Computed values

formula & case & theory & remark & initial-state In 1s core-level shift (CLS) from the mean In binding energy in the defect-free film [eV] & initial-state contribution to the In 1s binding energy shift, referenced to the same atom with no defect present [eV] \\
\hline
amorphous In-Ga-Zn-O (In:Ga:Zn = 1:3:2) & In atom (with a share of the trapped electrons; neighbours O at 2.23, 2.24, 2.25, 2.25 and 2.46 Å; nearest metal Ga at 2.57 Å; 3.62 Å from the defect) at interstitial H (charge -1; as a hydroxyl; nearest metals Ga at 2.3 Å, Zn at 2.4 Å, Zn at 2.7 Å, In at 2.8 Å and Ga at 2.8 Å) & r2SCAN & not checked against measurements; a learned potential made the glass; metals trap two of the electrons, and in HSE06 such forms are almost never as stable as charge +1; includes a lasting rearrangement of the glass; without the cell's charged background, about 0.2 eV higher per unit of positive charge; with the core hole its sign may differ & 0.41 & 0.30 \\
a-InGaZnO4 model prepared by cooling at 3 K/ps & In atom (bonded to 6 O; 3.06 Å from the defect) at interstitial H (charge +1; as a hydroxyl; nearest metals Ga at 2.4 Å, Zn at 2.5 Å, In at 2.6 Å, In at 3.1 Å and Zn at 3.1 Å) & r2SCAN & not checked against measurements; a learned potential made the glass; without the cell's charged background, about 0.2 eV higher per unit of positive charge; with the core hole its sign may differ & -0.08 & 0.20 \\
amorphous In-Ga-Zn-O (In:Ga:Zn = 3:2:1) & In atom (bonded to 5 O; 3.79 Å from the defect) at interstitial H (charge -1; as H on metal; nearest metals In at 1.9 Å, In at 1.9 Å, Zn at 2.3 Å, In at 2.7 Å and Ga at 3.3 Å) & r2SCAN & not checked against measurements; a learned potential made the glass; usually not the lowest form at this charge; without the cell's charged background, about 0.2 eV higher per unit of positive charge; with the core hole its sign may differ & 0.06 & -0.18 \\
amorphous indium-gallium oxide (1:2 In:Ga) & In atom (bonded to 5 O; to 6 O without the defect; 3.54 Å from the defect) at an O vacancy (charge 0; the missing O was bonded to 2 Ga; nearest metals Ga at 1.6 Å, Ga at 1.7 Å, Ga at 2.6 Å, In at 3.3 Å and In at 3.5 Å) & r2SCAN & not checked against measurements; a learned potential made the glass; with the core hole its sign may differ & -0.09 & 0.13 \\
amorphous indium-zinc oxide (2:1 In:Zn) & In atom (bonded to 6 O; 2.72 Å from the defect) at interstitial H (charge -1; as H on metal; nearest metals Zn at 1.7 Å, In at 1.9 Å, In at 2.7 Å, In at 3.1 Å and In at 3.2 Å) & r2SCAN & not checked against measurements; a learned potential made the glass; usually not the lowest form at this charge; without the cell's charged background, about 0.2 eV higher per unit of positive charge; with the core hole its sign may differ & 0.26 & -0.05 \\
amorphous In-Ga-Zn-O (In:Ga:Zn = 1:1:2) & In atom (bonded to 5 O; to 6 O without the defect; 2.31 Å from the defect) at an O vacancy (charge +2; the missing O was bonded to 2 In and 2 Zn; nearest metals Zn at 2.3 Å, In at 2.3 Å, In at 2.4 Å, Zn at 2.9 Å and Zn at 3.2 Å) & r2SCAN & not checked against measurements; a learned potential made the glass; includes a lasting rearrangement of the glass; without the cell's charged background, about 0.2 eV higher per unit of positive charge; with the core hole its sign may differ & 0.37 & 0.68 \\
amorphous In-Ga-Zn-O (In:Ga:Zn = 2:1:3) & In atom (bonded to 4 O; 3.70 Å from the defect) at an O vacancy holding one H (charge -1; as H on metal; the missing O was bonded to 3 In; nearest metals In at 2.1 Å, In at 2.6 Å, In at 2.6 Å, Ga at 2.6 Å and Ga at 3.1 Å) & r2SCAN & not checked against measurements; a learned potential made the glass; the structure isn't a minimum in HSE06; it may ionize in a larger cell; metals trap two of the electrons, and in HSE06 such forms are almost never as stable as charge +1; without the cell's charged background, about 0.2 eV higher per unit of positive charge; with the core hole its sign may differ & 0.05 & -0.01 \\
amorphous indium-gallium oxide (1:5 In:Ga) & In atom (bonded to 4 O; to 5 O without the defect; 3.84 Å from the defect) at an O vacancy with two H 3.9 and 4.1 Å away (charge 0; as two H on metals; the missing O was bonded to 3 Ga; the metals nearest to the vacant site are Ga at 2.1 Å, Ga at 2.1 Å, Ga at 2.8 Å, Ga at 2.9 Å and Ga at 2.9 Å) & r2SCAN & not checked against measurements; a learned potential made the glass; includes a lasting rearrangement of the glass; with the core hole its sign may differ & 0.17 & -0.34 \\